Formula	Space group	System	Functional	γ_surf [J m⁻²]
NbS₃-I(100) surface	P1̄, triclinic	S termination above S and Nb	r2SCAN+rVV10	0.47
K2PbO2	P-1	(001) surface, ending in K over Pb	DFT (r2SCAN)	0.44
Cs2K4Fe2O5	C2/m	(11-1) surface, ending in Cs over K	r2SCAN+U	0.28
RuO₂(100) surface	Pa3̄, cubic	O termination above Ru	DFT (r2SCAN)	1.75
TaNiB(100) surface	Cmcm, orthorhombic	TaNiB termination above TaNiB	DFT (r2SCAN)	3.52
Fe₃Ga₂(0001) surface	R3̄m, rhombohedral	half a layer of Fe termination above Ga	DFT (r2SCAN)	1.46
BeP2	C2/c	(110) surface, ending in 2 P over BeP	DFT (r2SCAN)	1.11
Ba₂Zr₇O₁₆(0001) surface	R3̄, rhombohedral	3 O termination above 3 Zr	DFT (r2SCAN)	1.29
HfFe₂Si₂(011) surface	Pbcm, orthorhombic	Hf termination above Si	DFT (r2SCAN)	1.85
NiSc₇Cl₁₂(112̄0) surface	R3̄, rhombohedral	Cl termination above Cl and Cl	DFT (r2SCAN)	0.21
NbCo₂B(010) surface	P2₁/c, monoclinic	2 Co termination above NbB	DFT (r2SCAN)	3.23
Fe3SnGe	R-3m	(01-12) surface, ending in FeGe over 2 Fe	DFT (r2SCAN)	1.25